Simulation summary

Crystal & Space group & Case & Method & Heat of formation [eV atom⁻¹] \\
\hline
VMoF6 & R-3 & - & r2SCAN+rVV10 & -2.96 \\
trigonal V9Si6N2 & P312, #149 & NSP calculation & DFT-r2SCAN & -0.72 \\
cubic lithium niobium selenide (Li3NbSe4) & P-43m, #215 & - & DFT-PBE & -1.04 \\
hexagonal rubidium barium bismuth iodide (Rb3Ba2BiI4) & P63/mmc, #194 & - & DFT-r2SCAN & -1.65 \\